r²SCAN gives one B atom captured by the Ti monovacancy in orthorhombic TiSi2 (Fddd) (remark: not checked against measurements) a log₁₀ cv for 50% B trapping at 100 °C (cv in vacancies per host atom) of -5.4, a log₁₀ cv for 50% B trapping at 400 °C (cv in vacancies per host atom) of -3.3 and a log₁₀ cv for 50% B trapping at 800 °C (cv in vacancies per host atom) of -2.4.
RPBE on rescaled r²SCAN geometries predicts that one B atom captured by the Ru monovacancy in cubic RuAl (Pm-3m) (remark: not checked against measurements) has a log₁₀ cv for 50% B trapping at 100 °C (cv in vacancies per host atom) of -10.9, a log₁₀ cv for 50% B trapping at 400 °C (cv in vacancies per host atom) of -6.9 and a log₁₀ cv for 50% B trapping at 800 °C (cv in vacancies per host atom) of -5.1.